Calculated properties

Crystal, Space group, Case, Theory, Remark, Result
TiS2, P-3m1, "sheet, 5 layers", PBE+D3(BJ), -, mean distance to the nearest neighbour 2.410 Å; height between the outermost atoms 25.14 Å; mean spacing of the layers 5.567 Å
MgZn4S5, I-4, "(100) surface, 8.6 Å film", PBEsol, -, mean distance to the nearest neighbour 2.222 Å; distance between the film's outermost nuclei 8.329 Å; shortest distance between two atoms 2.123 Å
YCoO3, R-3c, "(11-20) surface, 5.3 Å film", LDA, -, mean distance to the nearest neighbour 1.913 Å; distance between the film's outermost nuclei 4.571 Å; shortest distance between two atoms 1.818 Å
HfO2, P42/nmc, "(100) surface, 8.9 Å film", PBEsol, -, mean distance to the nearest neighbour 2.058 Å; distance between the film's outermost nuclei 7.280 Å; shortest distance between two atoms 2.012 Å
ZrTiSi2, "Pmn21, orthorhombic", "(100) slab, 3.7 Å slab", PBE, -, mean distance to the nearest neighbour 2.523 Å; distance between the film's outermost nuclei 2.108 Å; shortest distance between two atoms 2.407 Å
Ga2AlAs3, "Imm2, orthorhombic", "(100) slab, 6.0 Å slab", r2SCAN, -, mean distance to the nearest neighbour 2.438 Å; distance between the film's outermost nuclei 4.469 Å; shortest distance between two atoms 2.422 Å
Na2Te, "Pnma, orthorhombic", "(010) slab, 9.6 Å slab", PBE, -, mean distance to the nearest neighbour 3.048 Å; distance between the film's outermost nuclei 7.683 Å; shortest distance between two atoms 3.004 Å
CaZn2Sb2, P-3m1, "(11-20) surface, 8.7 Å film", LDA, -, mean distance to the nearest neighbour 2.713 Å; distance between the film's outermost nuclei 7.067 Å; shortest distance between two atoms 2.597 Å
EuCd2As2, "P-3m1, trigonal", "(0001) slab, 7.3 Å slab", PBE, -, mean distance to the nearest neighbour 2.773 Å; distance between the film's outermost nuclei 4.864 Å; shortest distance between two atoms 2.668 Å
YCI, "C2/m, monoclinic", "nanosheet, 1L", PBE+D3(BJ), -, mean distance to the nearest neighbour 2.247 Å; height between the outermost atoms 6.953 Å; lattice constant a 3.865 Å; lattice constant b 7.215 Å
chalcopyrite AgGaS2, -, "(110) slab, 4.0 Å slab", PBEsol, -, mean distance to the nearest neighbour 2.264 Å; distance between the film's outermost nuclei 3.078 Å; shortest distance between two atoms 2.205 Å
HfZrC2, R-3m, "(10-10) surface, 5.7 Å film", PBEsol, -, mean distance to the nearest neighbour 2.135 Å; distance between the film's outermost nuclei 4.385 Å; shortest distance between two atoms 2.123 Å
GeSiO4, "P21, monoclinic", "(001) slab, 14.1 Å slab", PBEsol, -, mean distance to the nearest neighbour 1.660 Å; distance between the film's outermost nuclei 13.60 Å; shortest distance between two atoms 1.630 Å
wurtzite AlAs, P63mc, "(10-10) surface, 6.9 Å film", PBEsol, -, mean distance to the nearest neighbour 2.409 Å; distance between the film's outermost nuclei 5.144 Å; shortest distance between two atoms 2.370 Å
AgCrSe2, "R3m, rhombohedral", "(11-20) slab, 7.5 Å slab", PBE, -, mean distance to the nearest neighbour 2.478 Å; distance between the film's outermost nuclei 5.995 Å; shortest distance between two atoms 2.413 Å
CsCl-type ScAg, -, "(110) slab, 9.6 Å slab", PBEsol, -, mean distance to the nearest neighbour 2.829 Å; distance between the film's outermost nuclei 7.239 Å; shortest distance between two atoms 2.808 Å
Sn3Ge3H2, -, "sheet, with Br for the outermost H", PBEsol, -, mean distance to the nearest neighbour 2.491 Å; height between the outermost atoms 14.17 Å; distance from a replaced site to the nearest atom of the rest of the film 2.352 Å
3R-NbSe2, -, "nanosheet, 2 layers thick", PBE+D3(BJ), -, mean distance to the nearest neighbour 2.594 Å; height between the outermost atoms 9.615 Å; mean spacing of the layers 6.244 Å
Ti2Pt2GeSi, "R3m, rhombohedral", "(11-20) slab, 4.2 Å slab", PBEsol, -, mean distance to the nearest neighbour 2.432 Å; distance between the film's outermost nuclei 2.325 Å; shortest distance between two atoms 2.394 Å
orthorhombic SiP, "Cmc21, orthorhombic", "nanosheet, 1L", r2SCAN+D3(BJ), -, mean distance to the nearest neighbour 2.257 Å; height between the outermost atoms 4.670 Å; lattice constant a 3.510 Å; lattice constant b 20.37 Å
L21 CrCo2Al, -, "(110) slab, 4.0 Å slab", PBEsol, -, mean distance to the nearest neighbour 2.284 Å; distance between the film's outermost nuclei 2.534 Å; shortest distance between two atoms 2.217 Å
AlCu, R-3m, "(11-20) surface, 7.0 Å film", PBE, -, mean distance to the nearest neighbour 2.562 Å; distance between the film's outermost nuclei 5.645 Å; shortest distance between two atoms 2.498 Å
half-Heusler LuNiSb, -, "(110) slab, 4.4 Å slab", PBEsol, -, mean distance to the nearest neighbour 2.492 Å; distance between the film's outermost nuclei 2.317 Å; shortest distance between two atoms 2.422 Å
TaB, -, "(110)-oriented film, ≈11 Å thick, Ta → Zr substitution at the outermost Ta sites", PBE, -, mean distance to the nearest neighbour 2.290 Å; height between the outermost atoms 9.828 Å; distance from a replaced site to the nearest atom of the rest of the film 2.296 Å
YScInN3, "Imm2, orthorhombic", "(010) slab, 9.4 Å slab", PBEsol, -, mean distance to the nearest neighbour 2.258 Å; distance between the film's outermost nuclei 7.073 Å; shortest distance between two atoms 2.185 Å
FePtSi4, "R-3m, rhombohedral", "(11-20) slab, 3.8 Å slab", PBEsol, doubtful, mean distance to the nearest neighbour 2.327 Å; distance between the film's outermost nuclei 2.115 Å; shortest distance between two atoms 2.214 Å
CsCl-type RuSi, Pm-3m, "(110) surface, 4.2 Å film", PBE, -, mean distance to the nearest neighbour 2.473 Å; distance between the film's outermost nuclei 2.021 Å; shortest distance between two atoms 2.473 Å
Al5P3Sb2, "I-4m2, tetragonal", "(100) slab, 4.1 Å slab", PBEsol, -, mean distance to the nearest neighbour 2.370 Å; distance between the film's outermost nuclei 4.004 Å; shortest distance between two atoms 2.284 Å
W2TaMoSe8, -, nanosheet, PBEsol, -, mean distance to the nearest neighbour 2.532 Å; height between the outermost atoms 3.367 Å; lattice constant a 6.608 Å; lattice constant b 11.45 Å; mean distance from Mo to its 6 nearest neighbours 2.531 Å; mean distance from Ta to its 6 nearest neighbours 2.557 Å
PbSnSSe, R3m, "(11-20) surface, 8.4 Å film", PBEsol, -, mean distance to the nearest neighbour 2.694 Å; distance between the film's outermost nuclei 6.454 Å; shortest distance between two atoms 2.626 Å
BC2N, P2221, "(110) surface, 10.2 Å film", PBEsol, -, mean distance to the nearest neighbour 1.493 Å; distance between the film's outermost nuclei 8.905 Å; shortest distance between two atoms 1.395 Å
ScSe, -, "(001)-oriented film, ≈8 Å thick, Sc → Pb substitution at the outermost Sc sites", PBEsol, -, mean distance to the nearest neighbour 2.782 Å; height between the outermost atoms 7.729 Å; distance from a replaced site to the nearest atom of the rest of the film 2.930 Å